First-principles data

Q: What does LAK on r2SCAN geometries give for an O vacancy (charge +1; the missing O was bonded to 1 Ga and 2 Zn; nearest metals Ga at 1.7 Å, Zn at 2.0 Å, Zn at 2.1 Å, Zn at 2.9 Å and Zn at 3.8 Å) in amorphous gallium zinc oxide with an atomic Ga:Zn ratio of 1:1 (remark: not checked against measurements; a learned potential made the glass; this form is never the stable one in HSE06)?
A: The square root of the second central moment of the full EPR spectrum due to In, Ga and H hyperfine interactions is 92.5 mT, the root-mean-square width of the entire electron spin resonance spectrum arising from indium, gallium and hydrogen hyperfine interactions (neglecting the nucleus that broadens it most) is 2.0 mT and the participation ratio P of the spin distribution (~160-atom cell, whole cell = 1) is 0.038.

Q: What does ωB97M-V//ωB97X-D3(BJ) give for cleavage of the Zr(SH)₃–SH bond in gas-phase Zr(SH)₄ (remark: not checked against measurements)?
A: The bond dissociation energy D_0 is 3.77 eV.

Task: estimate the LAK on r2SCAN geometries result for an O atom (bonded to 1 In and 3 Zn; 2.92 Å from the defect) at interstitial H (charge -1; as H on metal; nearest metals Zn at 1.7 Å, Zn at 1.7 Å, Zn at 2.9 Å, In at 2.9 Å and Zn at 3.1 Å) in amorphous indium zinc oxide with an atomic In:Zn ratio of 1:3 (remark: such values missed their lab check; a learned potential made the glass; usually not the lowest form at this charge).
Answer: C_Q (e²qQ/h) of ¹⁷O 1.97 MHz

Q: What does binary-encounter-Bethe (BEB) theory on Hartree-Fock orbitals with an ωB97M-V threshold give for gaseous Si(O)MeF (name: fluoro(methyl)oxosilicon) (remark: not checked against measurements)?
A: The maximum of the total ionization cross section σ_ion(E) for electron collisions is 7.76 Å² and the incident electron energy at maximum ionization cross section is 88 eV.

Q: What does r2SCAN + a Boltzmann size-effect model give for Heusler LiRhGa₂ ((111) surface orientation, [101̄] transport direction, no grain boundaries, purely diffuse surface scattering) (remark: not checked against measurements; its bulk resistivity comes from a calculation that missed its lab check)?
A: The ρ(295 K) of a square wire, w = h = 5 nm is 33.2 micro-ohm cm, the ρ(295 K) of a square wire, w = h = 10 nm is 24.4 micro-ohm cm and the ρ(295 K) of a square wire, w = h = 20 nm is 20.2 micro-ohm cm.

Task: estimate the scalar-relativistic MP2 result for a two-atom system of uncharged Li and K in free space (energies in the center-of-mass system, collision at zero impact parameter, lowest state found) (remark: not checked against measurements).
Answer: minimum internuclear distance at a collision energy of 1000 eV 0.2439 angstrom and minimum internuclear distance at a collision energy of 3000 eV 0.1283 angstrom

Task: estimate the BEEF-vdW on rev-vdW-DF2 geometries result for an ordered monolayer of the phosphonic acid C12H27O3P (R-PO(OH)2 → RPO3* + H2, R = dodecyl) on (110) face of bare molybdenum (3.58 × 10¹⁴ molecules/cm², 1 per cell) (remark: this kind of calculation missed its lab check; such changes were mostly too negative).
Answer: work function shift relative to the uncoated surface -1.66 eV

Q: What does LAK on r2SCAN geometries give for an O atom (bonded to 1 In and 2 Zn; to 2 In and 2 Zn without the defect; 2.57 Å from the defect) at an O vacancy (charge 0; the missing O was bonded to 3 In and 1 Zn; nearest metals Zn at 1.5 Å, In at 2.0 Å, In at 2.4 Å, In at 2.7 Å and In at 3.4 Å) in non-crystalline In–Ga–Zn oxide with [In]:[Ga]:[Zn] = 3:1:2 (remark: such values missed their lab check; a learned potential made the glass; includes a lasting rearrangement of the glass)?
A: The C_Q (e²qQ/h) of ¹⁷O is -3.54 MHz.

Q: What does HSE06-D3(BJ)//r2SCAN+rVV10 give for the reaction F* + H* → HF(g) (recombinative desorption) at the two atoms of one dimer (Si-F and Si-H) on otherwise H-covered Si(001)-2×1 (2.36 nm² cell) (remark: r2SCAN+rVV10 missed its lab check on barriers; the saddle may be that of another motion)?
A: The barrier height ΔE‡ is 2.77 eV, the reverse barrier from the adsorbed products is 0.00 eV and the overall barrier height including desorption, max(Ej − Ei) over all states i and later states j is 3.06 eV.

Task: estimate the PBEsol ΔSCF on HSE06 geometries result for an O atom (bonded to 3 Al at 1.81 to 2.02 Å; 4.3 Å from the defect's centre; 5.2 Å into the amorphous Al2O3 from the interface) at an O vacancy (charge +2; 5.1 Å into the amorphous Al2O3 from the interface) in a stack of Al₂O₃ on InGaZn₄O₇ (both amorphous) (remark: atoms' shifts narrowly missed their lab check; one small model of the interface; includes a wider rearrangement of the stack).
Answer: defect-induced shift in the O 1s binding energy of the same atom 0.69 eV, O 1s chemical shift due to initial-state effects, relative to the same atom in the defect-free system 0.66 eV and contribution of final-state screening to the oxygen 1s XPS shift compared with the same atom without the defect 0.03 eV

Task: estimate the rev-vdW-DF2//r2SCAN+rVV10 result for a rearranged configuration of the OH-covered amorphous InGaZnO₄ surface after exchange of 3.4 OH groups per nm² for Cl (cell area 1.16 nm²) (remark: a rebuilt layer, which a real surface needn't reach; one patch of a glass that a learned potential made).
Answer: E_vac(modified) − E_vac(unmodified), each relative to the potential deep in the slab 0.73 eV

Q: What does r2SCAN+rVV10 give for wurtzite GaN with Ca on 25% of the cation sites and Si on 25% of the cation sites (stress-free, one quasi-random Ga24Ca12Si12N48 cell)?
A: The effective coordination number of N is 2.9 and the mean bond distance of N to its bonded neighbours is 1.874 angstrom.

Q: What does HSE give for the Mo_{Hf} defect in monoclinic hafnium oxide (charge +1, spin 1/2, about C1 symmetry, nucleus: O with 1 Mo at 2.09 Å and 3 Hf at 2.19 to 2.30 Å, 2.09 Å from the atom with the most spin)?
A: The ¹⁷O principal hyperfine coupling constant (smallest in magnitude) is 4.70 MHz, the ¹⁷O A-tensor eigenvalue of intermediate magnitude is 7.26 MHz, the ¹⁷O principal hyperfine coupling constant (largest in magnitude) is -10.7 MHz and the core spin-polarisation contribution to A_iso(¹⁷O) is 2.24 MHz.

Task: estimate the r2SCAN with HSE06 band edges result for the Pdᵢ defect in cubic diamond (carbon) (remark: a lower state may be missing; not converged with the cell's size).
Answer: zero-phonon line for hole capture in charge state -1 3.30 eV, Franck-Condon shift dFC for capture of a hole by a center of charge -1 0.22 eV, avg. phonon energy (h⁺ capture at q = -1) 100 meV, lower bound on the Huang–Rhys factor S for hole capture in charge state -1 2.2, classical barrier height Eb for nonradiative h⁺ capture at q = -1 11.02 eV and PL FWHM (300 K, hole capture, initial charge -1) 0.35 eV

Q: What does r²SCAN give for a suspended 0.57 nm diameter [100]-oriented nanowire of dimolybdenum nitride [No. 141] (9 atoms per unit cell, composition Mo₆N₃) (remark: this method missed its lab check on elements' work functions; partly reconstructed from the ideal cut; magnetic here, unlike the bulk, perhaps spuriously; counted from a Fermi level inside its gap)?
A: The work function is 3.87 eV.

Q: What does RPBE//rev-vdW-DF2 give for BCl₂(ads) on Cu(111) (remark: the same calculation in rev-vdW-DF2 missed its lab check)?
A: The ΔEf (vs. HCl(g), BH₃(g), H₂(g)) is -1.07 eV.

Q: What does ωB97X-D3(BJ) give for gaseous Rh(Me-amd)(C2H4) (name: (N,N'-dimethylacetamidinato)(ethylene)rhodium)?
A: The center-to-ligand d_min(Rh–N) is 1.985 angstrom, the maximum Rh–N distance (central atom to ligand) is 2.097 angstrom, the Rh(center)–C(ligand) distance is 2.078 angstrom, the smallest C2H4-Rh-N angle is 105 degrees, the largest C2H4-Rh-N angle is 169 degrees and the N–Rh–N valence angle is 65 degrees.

Q: What does rev-vdW-DF2 give for CHCC on the Si-terminated C49-TiSi₂(021) surface (a < c < b)?
A: The shortest adsorbate-to-substrate C–Si bond distance is 1.84 angstrom, the shortest adsorbate-to-substrate C–Ti bond distance is 2.25 angstrom, the r_max(C–C), adsorbate-internal bonds is 1.34 angstrom and the internal C-H bond length of the adsorbate is 1.09 angstrom.

Task: estimate the r2SCAN+rVV10 result for the reaction Hf* + 4 F* + 3 SiBr4(g) → Hf vacancy + HfFBr3(g) + 3 SiFBr3(g) at a top Hf atom (originally bonded to 6 F) on a-HfF₄ (cell area 1.39 nm²) (remark: this method missed its lab check on which materials etch; one site of one small amorphous model).
Answer: energy change of the overall reaction per etched atom 1.91 eV

Task: estimate the PBEsol ΔSCF on HSE06 geometries result for an O atom (bonded to 1 Si at 1.69 Å and 2 Al at 1.76 to 1.91 Å; 2.5 Å from the defect's centre; 1.0 Å into the amorphous Al2O3 from the interface) at an O vacancy with added H (charge +1; 0.3 Å into the amorphous Al2O3 from the interface) in a stack of Al₂O₃ on SiO₂ (both amorphous) (remark: atoms' shifts narrowly missed their lab check; one small model of the interface; includes a wider rearrangement of the stack).
Answer: EB − ⟨EB⟩ for O 1s (average taken inside the amorphous Al₂O₃ without the defect) 1.53 eV, initial-state (IS) core-level shift ΔEIS of O 1s, with the mean binding energy inside the defect-free amorphous Al₂O₃ taken as zero 1.33 eV and screening contribution to the O 1s binding-energy shift with respect to the average inside the a-Al₂O₃ without the defect 0.20 eV

Task: estimate the HSE06 on r2SCAN+rVV10 geometries result for HfO₂ (Pca2₁) doped with Ti at 6.25% of the cation sublattice ((111) epitaxial film, biaxial strain of -1%, alloy modelled by one Hf₃₀Ti₂O₆₄ SQS, spatially uniform switching by oxygen transit through the metal planes, via Pbcm) (remark: not checked against measurements).
Answer: polarization switching barrier 169.9 meV per formula unit

Task: estimate the r²SCAN result for an ordered alloy formed by replacing 1 out of every 8 Al atoms with Sn in aluminum nitride [No. 186] (WZ structure, P3m1 Al₇SnN₈ cell, charge state q = 0, tension ∥ [0001], other σij = 0) (remark: run without spin, though a magnetic state lies lower at the highest stress).
Answer: lateral strain normal to both the tensile axis and [21̄1̄0] at 1% elongation -0.2 %, lateral strain normal to both the tensile axis and [21̄1̄0] at 2.5% elongation -0.5 %, lateral strain normal to both the tensile axis and [21̄1̄0] at 5% elongation -1.0 %, lateral strain normal to both the tensile axis and [21̄1̄0] at 7.5% elongation -1.2 %, lateral strain normal to both the tensile axis and [21̄1̄0] at 10% elongation -1.5 % and lateral strain normal to both the tensile axis and [21̄1̄0] at 11.2% elongation -1.6 %

Q: What does rev-vdW-DF2 give for the reaction TaNI* + H* → TaN* + HI* on N-terminated ε-TaN(10-11) (remark: this method puts whole depositions too far uphill)?
A: The surface reaction energy ΔE, each adsorbate in its own cell is 2.44 eV.

Q: What does r2SCAN-D4/SMD//B3LYP-D4 give for the process H₂O₂ + GeH₂(OH)(SnH₃) → H₂O + GeH₂(OH)(OSnH₃) in the aqueous phase (purely implicit solvation in pure water, undissociated molecules at 1 M) (remark: checked against only a few measurements)?
A: The Gibbs free energy of reaction at 25 °C is -354.9 kJ mol⁻¹.

Task: estimate the LAK on r2SCAN geometries result for an O atom (bonded to 1 In and 2 Ga; 3.33 Å from the defect) at an O vacancy (charge 0; the missing O was bonded to 1 In and 2 Ga; nearest metals Ga at 1.7 Å, Ga at 1.7 Å, In at 2.5 Å, In at 2.9 Å and Ga at 3.2 Å) in amorphous indium gallium oxide with an atomic In:Ga ratio of 1:1 (remark: such values missed their lab check; a learned potential made the glass).
Answer: C_Q (e²qQ/h) of ¹⁷O 3.52 MHz

Task: estimate the r2SCAN+rVV10 result for a free-standing (011) film of 8 cation layers cut from monoclinic (P21/c) ZrO2 (with 1 NH3 taken up on each face per 38 Å² cell) (remark: not checked against measurements; sensitive to the arrangement of H; the k-mesh can miss a band edge).
Answer: χ (bulk CBM, two-surface average) 1.96 eV

Task: estimate the HSE06-D3(BJ)//r2SCAN+rVV10 result for the reaction La(py)2* + 3 F* → La vacancy + LaF3(py)2(g) (py = pyridine) at a top La atom (originally bonded to 9 F) on (0001) LaF₃ surface (cell area 1.33 nm²) (remark: not checked against measurements; a state may be metastable).
Answer: etch product desorption energy 4.93 eV

Q: What does HSE give for vacant O site near the boundary between non-crystalline HfO₂ and non-crystalline InGaZn₄O₇ (site in the amorphous InGaZn₄O₇ film, 2.7 Å off interface 1, bonds to 1 gallium and 3 zinc) (remark: one site in one model)?
A: The total spin magnetization in charge state 0 is 0.00 μ_B and the minimum cross-vacancy Ga-Zn distance, q = 0 is 2.53 angstrom.

Q: What does rev-vdW-DF2 give for Al(Me-amd)(C2H5)2 adsorbed on Al-terminated RuAl(100) (Me-amd: N,N'-dimethylacetamidinate)?
A: The change in zero-point vibrational energy (ZPVE) upon adsorption is 0.06 eV, the net QTAIM charge on the adsorbate is -0.55 e, the work function shift on adsorption at 1 adsorbate per 1.61 nm² is -0.64 eV and the highest-frequency harmonic mode of the adsorbate is 3071 1/cm.

Task: estimate the r²SCAN result for Ti self-diffusion along the (112̄1)[11̄00] STGB in hcp Ti (remark: this method missed its lab check).
Answer: vacancy migration barrier along [11̄00] (Ti vacancy) 0.16 eV, vacancy migration barrier along [112̄6̄] (Ti vacancy) 0.16 eV and Ti self-interstitial Em ∥ [11̄00] 0.47 eV

Q: What does ωB97M-V//r2SCAN+rVV10 give for O₂ on GaN(0001) terminated by a 3:1 mix of NH₂ and NH₃ on the top Ga atoms (intact molecule, surface coverage 0.95 nm^-2) (remark: not checked against measurements; the slab has an unscreened polarization field)?
A: The adsorption energy, defined as E(adsorbate/surface) − E(surface) − E(free adsorbate) is -0.11 eV.

Task: estimate the r²SCAN result for Si substituting for Al at the coincidence interface of Al3Sc(111) with N-terminated WC-type TaN(0001) (most stable site, one solute atom per 0.87 nm², matched at 1:4 surface cells, rotated by 0°, TaN strained by -1.6% and -1.6%) (remark: an idealized interface, with no sites tried inside the TaN).
Answer: distance from the Si solute to the nearest Sc atom 2.72 angstrom, distance from the Si solute to the nearest Al atom 2.90 angstrom and Voronoi volume of the Si solute 16.9 Å3